DFT results

Calculations on the (151) surface of TiGaSi (space group Cmcm) with the study of adsorption in HSE06+D4 (starting from r²SCAN's structures) yield an adsorption energy of OH by HSE06+D4 of -1.36 eV, an adsorption energy of Cl by HSE06+D4 of -1.93 eV and an adsorption energy of Cl less that of OH by HSE06+D4 of -0.58 eV.
Calculations on a SnTa6Sb(100) slab (space group Pm-3) with the study of adsorption in HSE06+D4 (starting from r²SCAN's structures) yield an adsorption energy of OH by HSE06+D4 of -2.401 eV.
With the study of adsorption in HSE06+D4 (starting from r²SCAN's structures), we obtain for a PbAu(20-21) slab (space group P6_3/mmc) an adsorption energy of OH by HSE06+D4 of 0.19 eV, an adsorption energy of O by HSE06+D4 of 1.32 eV and an adsorption energy of O less that of OH by HSE06+D4 of 1.13 eV.
Calculations on the (20-1) surface of MgV2O6 (space group C2/m) with the study of adsorption in HSE06+D4 (starting from r²SCAN's structures) yield an adsorption energy of OH by HSE06+D4 of 2.16 eV.
Calculations on a TaSmO4(010) slab (space group P2/c) with the study of adsorption in HSE06+D4 (starting from r²SCAN's structures) yield an adsorption energy of OH by HSE06+D4 of 1.89 eV.
Calculations on a Rh2ReTi3(001) slab (space group P4/mmm) with the study of adsorption in HSE06+D4 (starting from r²SCAN's structures) yield an adsorption energy of OH by HSE06+D4 of -2.07 eV, an adsorption energy of Cl by HSE06+D4 of -2.77 eV and an adsorption energy of Cl less that of OH by HSE06+D4 of -0.70 eV.
Calculations on a Cd2BaO3(110) slab (space group Pmmn) (slab: large) with the study of adsorption in HSE06+D4 (starting from r²SCAN's structures) yield an adsorption energy of OH by HSE06+D4 of 1.31 eV.
With the study of adsorption in HSE06+D4 (starting from r²SCAN's structures), we obtain for a NbGaO4(001) slab (space group C2/m) an adsorption energy of OH by HSE06+D4 of 1.92 eV.
Calculations on the (001) surface of Na2TiGeO5 (space group P4/nmm) with the study of adsorption in HSE06+D4 (starting from r²SCAN's structures) (remark: at this coverage) yield an adsorption energy of OH by HSE06+D4 of 2.632 eV.
Calculations on a GaFe2LaCa2O8(010) slab (space group Pmc2_1) (slab: large) with the study of adsorption in HSE06+D4 (starting from r²SCAN's structures) yield an adsorption energy of OH by HSE06+D4 of 0.08 eV.
With the study of adsorption in HSE06+D4 (starting from r²SCAN's structures), we obtain for a ZrCu2Se3(20-1) slab (space group C2/m) (remark: at this coverage) an adsorption energy of OH by HSE06+D4 of 0.26 eV, an adsorption energy of SH by HSE06+D4 of 0.45 eV and an adsorption energy of OH less that of SH by HSE06+D4 of -0.18 eV.
With the study of adsorption in HSE06+D4 (starting from r²SCAN's structures), we obtain for the (20-1) surface of α-Ga4GeO8 (space group C2/m) an adsorption energy of OH by HSE06+D4 of 1.60 eV.
With the study of adsorption in HSE06+D4 (starting from r²SCAN's structures), we obtain for a Ti2Si2O7(110) slab (space group C2/m) an adsorption energy of OH by HSE06+D4 of -0.608 eV.
With the study of adsorption in HSE06+D4 (starting from r²SCAN's structures), we obtain for a SnGa4O8(20-1) slab (space group C2/m) an adsorption energy of OH by HSE06+D4 of 1.57 eV.
With the study of adsorption in HSE06+D4 (starting from r²SCAN's structures), we obtain for the (211) surface of CaCu2O4 (space group I41/a) an adsorption energy of OH by HSE06+D4 of -0.90 eV.
Calculations on a wolframite NbInO4(010) slab with the study of adsorption in HSE06+D4 (starting from r²SCAN's structures) yield an adsorption energy of OH by HSE06+D4 of 2.11 eV.
Calculations on an orthorhombic perovskite ScLaO3(100) slab with the study of adsorption in HSE06+D4 (starting from r²SCAN's structures) yield an adsorption energy of OH by HSE06+D4 of 0.96 eV.
Calculations on an ordered Ta0.5Nb0.5O2(001) slab (space group C2/m) with the study of adsorption in HSE06+D4 (starting from r²SCAN's structures) yield an adsorption energy of OH by HSE06+D4 of -1.08 eV.
Calculations on a GaTi3C2 MAX phase(10-10) slab with the study of adsorption in HSE06+D4 (starting from r²SCAN's structures) yield an adsorption energy of OH by HSE06+D4 of -1.501 eV.
With the study of adsorption in HSE06+D4 (starting from r²SCAN's structures), we obtain for a monoclinic double perovskite MnSr2TeO6(010) slab an adsorption energy of OH by HSE06+D4 of -0.51 eV.
With the study of adsorption in HSE06+D4 (starting from r²SCAN's structures), we obtain for an Y3Gd5O12(001) slab (space group I2_12_12_1) an adsorption energy of OH by HSE06+D4 of -1.60 eV.
With the study of adsorption in HSE06+D4 (starting from r²SCAN's structures), we obtain for a Ti4K2O9(100) slab (space group C2/m) (remark: at this coverage) an adsorption energy of OH by HSE06+D4 of 2.75 eV.
Calculations on a Ni5Ti3(110) slab (space group P4/mmm) with the study of adsorption in HSE06+D4 (starting from r²SCAN's structures) yield an adsorption energy of OH by HSE06+D4 of -2.19 eV, an adsorption energy of Cl by HSE06+D4 of -2.59 eV and an adsorption energy of Cl less that of OH by HSE06+D4 of -0.41 eV.
Calculations on an ordered Zr0.5Ti1.5As(001) slab (space group I4mm) with the study of adsorption in HSE06+D4 (starting from r²SCAN's structures) yield an adsorption energy of OH by HSE06+D4 of -1.80 eV, an adsorption energy of Cl by HSE06+D4 of -2.63 eV and an adsorption energy of Cl less that of OH by HSE06+D4 of -0.83 eV.
With the study of adsorption in HSE06+D4 (starting from r²SCAN's structures), we obtain for a TiAlN2(110) slab (space group P4/mmm) an adsorption energy of OH by HSE06+D4 of -1.698 eV.
With the study of adsorption in HSE06+D4 (starting from r²SCAN's structures), we obtain for an In2Si2O7(110) slab (space group C2/m) an adsorption energy of OH by HSE06+D4 of 2.089 eV.
Calculations on the (010) surface of ZnWO4 (space group P2/c) with the study of adsorption in HSE06+D4 (starting from r²SCAN's structures) yield an adsorption energy of OH by HSE06+D4 of 2.37 eV.
With the study of adsorption in HSE06+D4 (starting from r²SCAN's structures), we obtain for a ZnSiO3 ilmenite(0001) slab an adsorption energy of OH by HSE06+D4 of 2.23 eV.
With the study of adsorption in HSE06+D4 (starting from r²SCAN's structures), we obtain for the (001) surface of ZnNiGeO4 (space group P4122) an adsorption energy of OH by HSE06+D4 of 1.02 eV.
With the study of adsorption in HSE06+D4 (starting from r²SCAN's structures), we obtain for a BeGd2CaO5(010) slab (space group Pna2_1) (slab: large) an adsorption energy of OH by HSE06+D4 of -0.13 eV.
With the study of adsorption in HSE06+D4 (starting from r²SCAN's structures), we obtain for a Cu2GeO3(010) slab (space group Cc) an adsorption energy of OH by HSE06+D4 of 0.59 eV.
Calculations on the (0001) surface of trigonal HfMo2O8 (space group P-3m1) with the study of adsorption in HSE06+D4 (starting from r²SCAN's structures) yield an adsorption energy of OH by HSE06+D4 of 2.69 eV.